(101) surface of α-cristobalite SiO2 with 4.9 Q³ silanols/nm², band of the bend of NH bonded to N and Ru (mixed with the twist of NH2 bonded to N and Ru; the higher in wavenumber of 2 such; one mode per cell) at the reacting site after the step O-Ru(EtCp)* + N2H4 → O-Ru(NHNH2)* + EtCpH (earlier: Ru(EtCp)(dmpd) binds at O-H and loses dmpd as Hdmpd; dmpd = 2,4-dimethylpentadienyl), cell area 1.6 nm²
functional: rev-vdW-DF2
remark: such values missed their lab check in r2SCAN+rVV10; the product may have lower forms
harmonic frequency ω: 1354 cm^-1

an O vacancy near the interface of HfSiO4 on Si(001), 0.7 Å into the amorphous HfSiO4 from interface 2, the lower (001) face of Si against HfSiO4, at a site bonded to 2 Hf + 1 Si
functional: HSE06
remark: one site in one model; shallow levels aren't counted; a lower structure may be missing
stable defect charge at E_F − E_V = 0, with E_V that of Si: 2 e
stable charge state at the Si CBM: 0.00 e

polar orthorhombic (Pca21) HfO2 with Ca on 6.25% of the cation sites and compensating vacancies on 3.12% of the O sites, (111) film at +2% biaxial strain, one quasi-random Hf30Ca2O62 cell, uniform polarization reversal with the polar and spacer layers swapping roles
functional: PBEsol
remark: not checked against measurements
activation barrier for ferroelectric switching: 41.8 meV per formula unit
energy of the switched state referenced to the as-built state, dopants staying on the same sites: 29.5 meV per formula unit
½ΔP on switching, c-axis component: 38.6 μC cm⁻²

monoclinic P21/c HfO2 with 3.12% Ca substitution on the cation sublattice and, on the O sublattice, 1.56% charge-compensating plus 3.12% uncompensated vacancies, zero pressure, one Hf31CaO61 SQS
functional: r2SCAN
remark: not checked against measurements; the gap is narrow, which makes responses unsure; only r2SCAN+rVV10 found the lowest electronic state
tr(ε^S)/3 (static, relative): 23.8
tr(ε_∞)/3: 5.83
smallest principal value of ε_r^S (static): 15.4
intermediate principal value of the clamped static dielectric tensor: 19.9
largest principal low-frequency dielectric constant, clamped (fixed strain): 36.2